Computed values

* Ga3Te2Se, point defect Bi_Te (site 4 of 4) in a sheet, 1-in-12 replacement: DFT (PBEsol) calculated largest E_g near the Fermi energy 1.266 eV, calculated energy of the lowest unoccupied state relative to the highest occupied state 0.000 eV
* GeSi2N4 in Pm, point defect V_Si^0 (site 1 of 4), 28-site supercell: DFT (PBE) calculated largest E_g near the Fermi energy 2.600 eV, calculated energy of the lowest unoccupied state relative to the highest occupied state 0.000 eV
* W2S3Se in R3m, point defect Sb_S (site 1 of 3), 1-in-12 replacement: r²SCAN+rVV10 calculated largest E_g near the Fermi energy 0.768 eV, calculated energy of the lowest unoccupied state relative to the highest occupied state 0.000 eV
* InGa3S4 in P3m1: r²SCAN+D3(BJ) calculated largest E_g near the Fermi energy 1.688 eV, calculated energy of the lowest unoccupied state relative to the highest occupied state 1.688 eV